Computed values

With PET-OMat-S (machine-learned potential), we obtain for Mg4Ag2Au4InGa [P2/m, no. 10] a formation energy per atom of -0.40 eV per atom.
With MACE-MPA-0 (machine-learned potential), we obtain for LiMgPdPb [F-43m, no. 216] a lowest optical phonon frequency at Γ (imaginary shown as negative) of 100.5 cm^-1.
With DFT-PBEsol, we obtain for PbHg2S3 [P3m1] (on the lattice of PbCd2S3) a computed smallest valence-to-conduction band gap at the same k-point of 0.560 eV.
With DFT-HSE06, we obtain for CsPCl6 [F-43m] a bulk modulus K of 5 GPa.
With DFT-r2SCAN, we obtain for P2O2Te [I4/mmm, no. 139] a lowest optical phonon frequency at Γ (imaginary shown as negative) of -440.0 cm^-1.
With DFT-r2SCAN, we obtain for TaMoCo2 [P2_1/m, no. 11] a volumetric mass density of 12.29 g/cm3, an avg. NN distance rNN of 2.502 Å, an a-axis length of 5.088 Å, a lattice constant b of 4.311 Å, a lattice constant c of 5.384 Å and a lattice parameter β (conventional cell) of 115.4 degrees.
With MACE-MPA-0 (machine-learned potential), we obtain for Ba3Zn2Pb2Ge2 [Cm, no. 8] an arithmetic mean of the Voigt and Reuss shear moduli of 18.10 GPa, a Hill-averaged Young's modulus of 46.01 GPa, a ν_VRH of 0.271, a polycrystalline longitudinal sound velocity of 3.003 km s⁻¹, a speed of sound (shear waves, polycrystal) of 1.683 km s⁻¹ and a Debye temperature derived from elastic moduli of 176.0 K.
With optB88-vdW, we obtain for HfZrI4Cl2 [C2] (+2% biaxial strain in the (001) plane, other dimensions held) a computed band-gap energy of 0.00 eV.